| compound | space group | system | theory | remark | result |
|---|---|---|---|---|---|
| TaAu5(1 1 0) surface | P4/mmm, tetragonal | d_slab = 4.1 Å | r2SCAN | - | density of states within about 0.2 eV of the Fermi level 0.513 states/eV per atom |
| rhombohedral EuOF(0001) surface | - | d_slab = 12.8 Å | WC | - | density of states within about 0.2 eV of the Fermi level 1.785 states/eV per atom; spin polarisation near the Fermi level 100 %; largest spin moment on one atom 6.137 μB |
| SrPd2Sb(1 0 0) surface | Pnma, orthorhombic | d_slab = 3.9 Å | r2SCAN+SOC | - | density of states within about 0.2 eV of the Fermi level 0.928 states/eV per atom |
| Ta4Mn(1 0 0) surface | I4/m, tetragonal | d_slab = 10.8 Å | r2SCAN | - | density of states within about 0.2 eV of the Fermi level 0.817 states/eV per atom |
| RhCo3Pt(11-20) surface | R3m, rhombohedral | d_slab = 6.5 Å | r2SCAN | - | density of states within about 0.2 eV of the Fermi level 0.871 states/eV per atom; spin polarisation near the Fermi level -47.07 %; largest spin moment on one atom 2.174 μB |
| CoAuCu4Sn6 | P-3m1 | (10-10) surface, 10.6 Å film | HSE06 | doubtful | density of states within about 0.2 eV of the Fermi level 0.405 states/eV per atom |
| La6IrCo(10-10) surface | R-3, rhombohedral | d_slab = 7.8 Å | PBEsol | - | density of states within about 0.2 eV of the Fermi level 1.311 states/eV per atom |
| Nb3In(1 1 0) surface | P4/mmm, tetragonal | d_slab = 9.6 Å | PBEsol | doubtful | density of states within about 0.2 eV of the Fermi level 0.958 states/eV per atom |
| Sc4InAl | P-6m2 | (11-20) surface, 7.4 Å film | HSE06 | - | density of states within about 0.2 eV of the Fermi level 0.768 states/eV per atom |
| YNiSiN(1 0 0) surface | P4/nmm, tetragonal | d_slab = 9.0 Å | LDA | - | density of states within about 0.2 eV of the Fermi level 0.587 states/eV per atom |
| PdGa(0 0 1) surface | P213, cubic | d_slab = 14.6 Å | HSE06 | - | density of states within about 0.2 eV of the Fermi level 0.219 states/eV per atom |
| Pd2Au3In8(1 0 0) surface | Cmmm, orthorhombic | d_slab = 9.2 Å | HSE06 | - | density of states within about 0.2 eV of the Fermi level 0.359 states/eV per atom |
| Ba2InO4(0 0 1) surface | I4/mmm, tetragonal | d_slab = 6.6 Å | SG4 | - | density of states within about 0.2 eV of the Fermi level 1.475 states/eV per atom |
| Sn2SbSe4(1 0 0) surface | Fdd2, orthorhombic | d_slab = 10.4 Å | HSE06 | - | density of states within about 0.2 eV of the Fermi level 0.183 states/eV per atom |
| MgZrRh(0 0 1) surface | Pnma, orthorhombic | d_slab = 8.2 Å | HSE06 | - | density of states within about 0.2 eV of the Fermi level 0.621 states/eV per atom |
| Hf4VC5 | I4/mmm, tetragonal | - | r2SCAN+SOC | - | density of states within about 0.2 eV of the Fermi level 0.279 states/eV per atom |
| Pd4Au5 | - | (100) surface slab, parent-cubic {110} orientation, thickness of about 8 Å, with replacement of the outermost gold by silver | WC | - | density of states within about 0.2 eV of the Fermi level 0.878 states/eV per atom |
| FeNi5Ga2(1 0 0) surface | I4/mmm, tetragonal | d_slab = 3.7 Å | HSE06 | doubtful | density of states within about 0.2 eV of the Fermi level 0.224 states/eV per atom; spin polarisation near the Fermi level 19.07 % |
| Au3InSb2 | I4/mmm | (100) surface, 7.9 Å film | PBEsol | doubtful | density of states within about 0.2 eV of the Fermi level 0.550 states/eV per atom |
| Fe5Ga | Cmmm, orthorhombic | - | PBEsol | - | density of states within about 0.2 eV of the Fermi level 0.877 states/eV per atom; spin polarisation near the Fermi level -11.35 %; shear modulus (Hill average) 76.72 GPa; Young's modulus (Hill average) 201.9 GPa; largest spin moment on one atom 2.328 μB; Poisson's ratio (Hill average) 0.316 |
| Nb3W3Mo2(1 0 0) surface | Immm, orthorhombic | d_slab = 9.0 Å | PBEsol | - | density of states within about 0.2 eV of the Fermi level 0.743 states/eV per atom |
| AgSn2Bi | Cmcm | (001) surface, 12.8 Å film | GAM | doubtful | density of states within about 0.2 eV of the Fermi level 0.561 states/eV per atom |
| Zr3C2O | C2/m | (010) surface, 14.7 Å film | HISS | - | density of states within about 0.2 eV of the Fermi level 0.264 states/eV per atom |
| Ti4BiN2S | P-6m2 | (11-20) surface, 6.4 Å film | r2SCAN+SOC | - | density of states within about 0.2 eV of the Fermi level 0.627 states/eV per atom |
| Mg2Ga2Al3(1 0 0) surface | C2/m, monoclinic | d_slab = 14.2 Å | PBEsol | - | density of states within about 0.2 eV of the Fermi level 0.373 states/eV per atom |
| CsCuF3 | P4/mbm | (100) surface, 12.9 Å film | LDA | - | density of states within about 0.2 eV of the Fermi level 0.234 states/eV per atom; largest spin moment on one atom 0.016 μB |
| In3AsSb2(1 0 0) surface | Cmc21, orthorhombic | d_slab = 8.7 Å | WC | - | density of states within about 0.2 eV of the Fermi level 0.353 states/eV per atom |
| PrPd2Si2 | I4/mmm, tetragonal | - | SCAN+rVV10 | not the ground state | density of states within about 0.2 eV of the Fermi level 0.653 states/eV per atom; spin polarisation near the Fermi level 13.21 %; largest spin moment on one atom 1.927 μB |
| Fr2BiF6 | P-3m1, trigonal | - | PBEsol | doubtful: the average over energy may be far from the value at the Fermi level itself, and can even change the other way | density of states within about 0.2 eV of the Fermi level 0.578 states/eV per atom |
| Zr3FeCu(1 0 0) surface | C2/m, monoclinic | d_slab = 15.7 Å | HSE03 | - | density of states within about 0.2 eV of the Fermi level 0.739 states/eV per atom |
| CuIn2Sb2(0 0 1) surface | P21/c, monoclinic | d_slab = 11.2 Å | r2SCAN+D4+SOC | - | density of states within about 0.2 eV of the Fermi level 0.339 states/eV per atom |
| Nb5W4 | I4/mmm | - | r2SCAN+SOC | - | density of states within about 0.2 eV of the Fermi level 0.750 states/eV per atom |